{"compound": "FeMnTe2", "space_group": "P-3m1, trigonal", "method": "SevenNet-l3i5 (machine-learned potential)", "V/N [Å³ per atom]": 21.0}
{"compound": "4H-SnS2", "space_group": "P63mc", "system": "sheet, 3 layers", "method": "rSCAN", "ionization energy [eV]": 7.03, "measured": "SnS2 (P-3m1): ionisation energy = 6.44 eV (single crystal, 300 K, slight surface contamination, possible band bending, XPS)"}